rVV10 run on HfWSe4 in C2/m finished: average DOS within approximately ±0.2 eV of the Fermi level = 0.585 states/eV per atom, Voigt–Reuss–Hill shear modulus = 24.85 GPa, VRH Young's modulus = 61.73 GPa, νH = 0.242
HSE06 run on NbTi2Mo in No. 225 finished: average DOS within approximately ±0.2 eV of the Fermi level = 1.548 states/eV per atom, ⟨vF⟩ = 4.509 10⁵ m/s
MS0 run on NiAu2In in P4/mmm, on the lattice of PdAu2In finished: average DOS within approximately ±0.2 eV of the Fermi level = 0.457 states/eV per atom, ⟨vF⟩ = 6.103 10⁵ m/s, spin polarization near the Fermi level = -5.45 %, maximum site-projected spin moment = 0.423 Bohr magnetons
revTPSS run on ScInSnAl in Pmmm finished: average DOS within approximately ±0.2 eV of the Fermi level = 0.442 states/eV per atom
TM run on A15 V3Ge in No. 223, -1% uniaxial strain along [001] finished: average DOS within approximately ±0.2 eV of the Fermi level = 1.475 states/eV per atom, total energy per atom referenced to zero strain = 1.082 meV per atom, σ_uniaxial (tensile > 0) = -3.013 GPa
HSE12s run on Cs2NaCaF6 in Fm-3m, at 6 GPa finished: average DOS within approximately ±0.2 eV of the Fermi level = 1.478 states/eV per atom
GAM run on HfTaCd in No. 129, on the lattice of HfTaAg finished: average DOS within approximately ±0.2 eV of the Fermi level = 0.699 states/eV per atom
PBEsol run on CoMn2Ni in No. 123 (remark: not the ground state) finished: average DOS within approximately ±0.2 eV of the Fermi level = 1.374 states/eV per atom, ⟨vF⟩ = 2.554 10⁵ m/s, spin polarization near the Fermi level = 44.21 %, Voigt–Reuss–Hill shear modulus = 153.3 GPa, VRH Young's modulus = 408.0 GPa, elastic stiffness constant C11 = 619.4 GPa
PBEsol run on W3MoN4 in No. 156 finished: average DOS within approximately ±0.2 eV of the Fermi level = 0.626 states/eV per atom
PBEsol+U run on CuNb2S5O in No. 1 finished: average DOS within approximately ±0.2 eV of the Fermi level = 0.295 states/eV per atom
PBEsol run on Ge5C in No. 44 finished: average DOS within approximately ±0.2 eV of the Fermi level = 0.078 states/eV per atom
WC run on BaScAl in No. 129 finished: average DOS within approximately ±0.2 eV of the Fermi level = 0.792 states/eV per atom
r²SCAN+SOC run on Nb5Pb in Cmmm finished: average DOS within approximately ±0.2 eV of the Fermi level = 0.792 states/eV per atom
optB88-vdW run on Nb in No. 70, at 6 GPa finished: average DOS within approximately ±0.2 eV of the Fermi level = 1.085 states/eV per atom, ⟨vF⟩ = 5.766 10⁵ m/s
LDA run on NbCuZn in Cmcm finished: average DOS within approximately ±0.2 eV of the Fermi level = 0.675 states/eV per atom
rev-vdW-DF2 run on GaH3 in No. 71, on the lattice of AlH3 finished: average DOS within approximately ±0.2 eV of the Fermi level = 0.149 states/eV per atom
HSE06 run on HfVCN in P-6m2 (remark: doubtful: the average over energy may be far from the value at the Fermi level itself, and can even change the other way) finished: average DOS within approximately ±0.2 eV of the Fermi level = 0.131 states/eV per atom
PBEsol+SOC run on rocksalt CdSe, +2.4% biaxial strain in the (110) plane, other dimensions held finished: average DOS within approximately ±0.2 eV of the Fermi level = 0.335 states/eV per atom, ⟨vF⟩ = 3.739 10⁵ m/s
HSE03 run on TaAsP in No. 129 finished: average DOS within approximately ±0.2 eV of the Fermi level = 0.324 states/eV per atom
GAM run on Zr2SSe2Te in No. 8, -0.5% uniaxial strain along [010] finished: average DOS within approximately ±0.2 eV of the Fermi level = 0.103 states/eV per atom
PBEsol run on VSe in P63/mmc, -0.8% biaxial strain in the (0001) plane (remark: not the ground state) finished: average DOS within approximately ±0.2 eV of the Fermi level = 1.036 states/eV per atom, ⟨vF⟩ = 2.254 10⁵ m/s, spin polarization near the Fermi level = 42.52 %, maximum site-projected spin moment = 1.774 Bohr magnetons, total energy per atom referenced to zero strain = 0.600 meV per atom, average in-plane normal stress (+ tensile, − compressive) = -0.555 GPa
r2SCAN run on Zn3Al in No. 187 finished: average DOS within approximately ±0.2 eV of the Fermi level = 0.370 states/eV per atom, Drude ħω_p (rms average over x, y and z) = 9.999 eV, ħω_p,ab = 9.148 eV, ħω_p,c = 11.51 eV, direction-averaged ρλ = 6.661 10⁻¹⁶ Ω m², in-plane ρ0 × λ (⊥ c) = 7.414 10⁻¹⁶ Ω m²
LDA+SOC run on LaPd2Sb in R-3m finished: average DOS within approximately ±0.2 eV of the Fermi level = 0.403 states/eV per atom, ⟨vF⟩ = 6.057 10⁵ m/s
SCAN run on HfTi2InC in No. 123 finished: average DOS within approximately ±0.2 eV of the Fermi level = 0.729 states/eV per atom